When RhAl (rhodium aluminide) (Pm-3m, no. 221) (under uniaxial tension along [100], all other stress components relaxed) is calculated with DFT (r2SCAN), the spacing of the Rh-Rh neighbours stretched most by the load at 12.5% strain in tension is 3.349 Å, the spacing of the Rh-Rh neighbours stretched most by the load at 15% strain in tension is 3.423 Å, the spacing of the Rh-Rh neighbours stretched most by the load at 17.5% strain in tension is 3.497 Å, the spacing of the Rh-Rh neighbours stretched most by the load at 20% strain in tension is 3.572 Å, the spacing of the Rh-Rh neighbours stretched most by the load at 22.5% strain in tension is 3.646 Å and the spacing of the Rh-Rh neighbours stretched most by the load at 25% strain in tension is 3.721 Å.